Computed values

DD-PBE0 on HSE06 geometries predicts that the Al_Hf–Al_Hf pair in monoclinic hafnium dioxide (charge -1, spin 1/2, about C1 symmetry, nucleus: Hf with 7 O at 2.02 to 2.32 Å, 2.18 Å from the atom with the most spin) (remark: this charge is never the stable one; the isotropic part lacks core polarization) has an isotropic hyperfine coupling constant of ¹⁷⁷Hf of -1.18 MHz and an axial part (A∥ − A_iso)/2 of the ¹⁷⁷Hf hyperfine tensor of 1.39 MHz.